{"compound": "MnGaGe", "space_group": "P4/nmm, #129", "system": "Hg on the Ga site, 1 in 8", "method": "HSE06", "DOS within ~0.4 eV of E_F [states/eV per atom]": 0.256, "spin polarization ratio near the Fermi energy [%]": -0.21, "total spin moment m_s of the cell [Bohr magnetons]": 29.9, "maximum atom-resolved spin moment [Bohr magnetons]": 4.035}
{"compound": "Hf2GaN", "space_group": "R3m, #160", "method": "PBEsol", "DOS within ~0.4 eV of E_F [states/eV per atom]": 0.337}